First-principles data

DFT (r2SCAN) run on NbCo₂Si₂ [I4/mmm, no. 139] finished: phonon-limited in-plane resistivity ρ_ab at 300 K = 20.76 μΩ cm, ρ_ph(300 K) along c = 8.049 μΩ cm, electron-phonon coupling parameter = 0.214, electronic MFP λ_e (T = 300 K) = 9.259 nm
DFT (r2SCAN) run on Mg3ZrIr4 [Im-3m] finished: density of states within about 0.2 eV of the Fermi energy = 0.279 states/eV per atom